DFT results

| Crystal | Functional | Remark | Result |
|---|---|---|---|
| amorphous B53Si47 oxynitride with 50% N | r²SCAN+rVV10 | a learned potential made the glass | harmonic phonon specific heat at 500 K 1.09 kJ/(kg K); harmonic phonon specific heat at 600 K 1.18 kJ/(kg K) |
| (ZrO₂)₀.₅₅₂(La₂O₃)₀.₁₄₉(SiO₂)₀.₁₆₁(TiO₂)₀.₁₃₈ glass | r²SCAN+rVV10 | a learned potential made the glass | harmonic phonon specific heat at 500 K 0.532 kJ/(kg K); harmonic phonon specific heat at 600 K 0.551 kJ/(kg K) |
| amorphous Hf54Sc25Zr21 oxide | r²SCAN+rVV10 | a learned potential made the glass | harmonic phonon specific heat at 100 K 0.137 kJ/(kg K); harmonic phonon specific heat at 150 K 0.212 kJ/(kg K); harmonic phonon specific heat at 200 K 0.271 kJ/(kg K); harmonic phonon specific heat at 250 K 0.315 kJ/(kg K); harmonic phonon specific heat at 300 K 0.347 kJ/(kg K); harmonic phonon specific heat at 400 K 0.387 kJ/(kg K) |
| Al₀.₆₁Mg₀.₂₃B₀.₁₆O₀.₅₉₄N₀.₅₂₇ glass | r²SCAN+rVV10 | a learned potential made the glass | harmonic phonon specific heat at 500 K 1.06 kJ/(kg K); harmonic phonon specific heat at 600 K 1.12 kJ/(kg K) |
| (ZnO)₀.₆₅₂(Ga₂O₃)₀.₁₂₄(WO₃)₀.₂₂₅ glass | r²SCAN+rVV10 | a learned potential made the glass | harmonic phonon specific heat at 500 K 0.488 kJ/(kg K); harmonic phonon specific heat at 600 K 0.504 kJ/(kg K) |
| Ag₁₅Te₂₅Se₆₀ glass (at.%) | r²SCAN+rVV10 | a learned potential made the glass | harmonic phonon specific heat at 100 K 0.207 kJ/(kg K); harmonic phonon specific heat at 150 K 0.233 kJ/(kg K); harmonic phonon specific heat at 200 K 0.244 kJ/(kg K); harmonic phonon specific heat at 250 K 0.250 kJ/(kg K); harmonic phonon specific heat at 300 K 0.253 kJ/(kg K); harmonic phonon specific heat at 400 K 0.257 kJ/(kg K) |
| amorphous Si88Zr12 oxynitride with 72% N | r²SCAN+rVV10 | a learned potential made the glass | harmonic phonon specific heat at 500 K 0.847 kJ/(kg K); harmonic phonon specific heat at 600 K 0.905 kJ/(kg K) |
| As₂₈Te₆₅Se₇ glass (at.%) | r²SCAN+rVV10 | a learned potential made the glass | harmonic phonon specific heat at 500 K 0.225 kJ/(kg K); harmonic phonon specific heat at 600 K 0.226 kJ/(kg K) |
| Si₀.₅₆Mg₀.₄₄O₀.₆₅₄N₀.₆₀₄ glass | r²SCAN+rVV10 | a learned potential made the glass | harmonic phonon specific heat at 100 K 0.238 kJ/(kg K); harmonic phonon specific heat at 150 K 0.412 kJ/(kg K); harmonic phonon specific heat at 200 K 0.560 kJ/(kg K); harmonic phonon specific heat at 250 K 0.682 kJ/(kg K); harmonic phonon specific heat at 300 K 0.780 kJ/(kg K); harmonic phonon specific heat at 400 K 0.921 kJ/(kg K) |
| amorphous As33Te67 | r²SCAN+rVV10 | a learned potential made the glass | harmonic phonon specific heat at 500 K 0.224 kJ/(kg K); harmonic phonon specific heat at 600 K 0.224 kJ/(kg K) |
| Sb₈Te₈₂Se₁₀ glass (at.%) | r²SCAN+rVV10 | a learned potential made the glass | harmonic phonon specific heat at 100 K 0.174 kJ/(kg K); harmonic phonon specific heat at 150 K 0.189 kJ/(kg K); harmonic phonon specific heat at 200 K 0.195 kJ/(kg K); harmonic phonon specific heat at 250 K 0.198 kJ/(kg K); harmonic phonon specific heat at 300 K 0.200 kJ/(kg K); harmonic phonon specific heat at 400 K 0.202 kJ/(kg K) |
| amorphous Si72H23N5 at 2.150 g/cm³ | r²SCAN+rVV10 | a learned potential made the glass | harmonic phonon specific heat at 500 K 0.968 kJ/(kg K); harmonic phonon specific heat at 600 K 1.01 kJ/(kg K) |
| Si₀.₉₅Sr₀.₀₅O₀.₀₉₃N₁.₂₃₈ glass | r²SCAN+rVV10 | a learned potential made the glass | harmonic phonon specific heat at 100 K 0.165 kJ/(kg K); harmonic phonon specific heat at 150 K 0.306 kJ/(kg K); harmonic phonon specific heat at 200 K 0.438 kJ/(kg K); harmonic phonon specific heat at 250 K 0.555 kJ/(kg K); harmonic phonon specific heat at 300 K 0.655 kJ/(kg K); harmonic phonon specific heat at 400 K 0.804 kJ/(kg K) |
| Si₀.₈₂Al₀.₁₈O₀.₄₇₂N₀.₉₅₉ glass | r²SCAN+rVV10 | a learned potential made the glass | harmonic phonon specific heat at 100 K 0.181 kJ/(kg K); harmonic phonon specific heat at 150 K 0.336 kJ/(kg K); harmonic phonon specific heat at 200 K 0.479 kJ/(kg K); harmonic phonon specific heat at 250 K 0.603 kJ/(kg K); harmonic phonon specific heat at 300 K 0.707 kJ/(kg K); harmonic phonon specific heat at 400 K 0.863 kJ/(kg K) |
| Hf₀.₇₅Sc₀.₂Si₀.₀₅O₀.₇₆N₀.₇₆ glass | r²SCAN+rVV10 | a learned potential made the glass | harmonic phonon specific heat at 100 K 0.118 kJ/(kg K); harmonic phonon specific heat at 150 K 0.175 kJ/(kg K); harmonic phonon specific heat at 200 K 0.220 kJ/(kg K); harmonic phonon specific heat at 250 K 0.255 kJ/(kg K); harmonic phonon specific heat at 300 K 0.281 kJ/(kg K); harmonic phonon specific heat at 400 K 0.314 kJ/(kg K) |
| Ge₆Sb₂₄Se₇₀ glass (at.%) | r²SCAN+rVV10 | a learned potential made the glass | harmonic phonon specific heat at 100 K 0.208 kJ/(kg K); harmonic phonon specific heat at 150 K 0.241 kJ/(kg K); harmonic phonon specific heat at 200 K 0.257 kJ/(kg K); harmonic phonon specific heat at 250 K 0.265 kJ/(kg K); harmonic phonon specific heat at 300 K 0.269 kJ/(kg K); harmonic phonon specific heat at 400 K 0.274 kJ/(kg K) |